[transition-state theory on r2SCAN+rVV10] amorphous SiO2 film surface with an areal OH density of 4.1/nm², tetrakis(dimethylamido)zirconium adsorbed on a full inhibitor layer of (dimethylamino)trimethylsilane (bound by SiMe3(NMe2) + H* → SiC3H9* + C2H7N; 2.8 per nm²), A = 1.45 nm², P = 10 Pa (remark: not checked against measurements; one patch of a glass that a learned potential made; the slab has a lower form; with estimated vibrations): log10 θ_mol,eq (fractional, non-reactive) at 250 °C = -8.8